Task: estimate the r²SCAN result for CaAg2SiS4 (space group #31) (ε_biax = +3% in the (001) plane).
Answer: V/N 23.6 Å³/atom

Q: What does RS-DDH give for CH8N4O4Te (space group #2)?
A: The calculated E_g (direct) is 6.212 eV.

Task: estimate the GGA-PBEsol result for Cd4MgO5 (space group #87) (uniaxially strained by -2% along [100]).
Answer: near-Fermi-level density of states (DOS, window half-width ≈ 0.2 eV) 0.118 states/eV per atom, strain energy 2.390 meV atom⁻¹ and axial stress under uniaxial loading (tensile positive) -3.044 GPa

Task: estimate the SevenNet-0 (machine-learned potential) result for AlRh2YGe (space group #129).
Answer: G_VRH 17.49 GPa, E_Hill 50.23 GPa, elastic constant C11 142.8 GPa, elastic constant C12 127.2 GPa, elastic constant C13 119.0 GPa and elastic constant C33 159.7 GPa

Task: estimate the GGA-PBEsol result for SrMnP2 (space group I4/mmm) (at 1.5 GPa).
Answer: V/N 18.2 Å³/atom

Q: What does r²SCAN give for Cd4CaSr3O8 (space group #6)?
A: The density is 6.137 g/cc, the average nearest-neighbour interatomic distance is 2.314 Å, the lattice parameter a is 5.959 Å, the unit-cell parameter b is 3.422 Å, the cell parameter along the c axis is 11.68 Å and the conventional unit cell angle β is 90.28 deg.

Q: What does rev-vdW-DF2 give for CCl3F3Ge (space group #12) (uniaxially strained by +3% along [100], zero transverse strain)?
A: The calculated E_g (direct) is 4.811 eV.

Task: estimate the r²SCAN result for Mg3Pt3Zn2 (space group Immm).
Answer: ΔE_f -0.73 eV/atom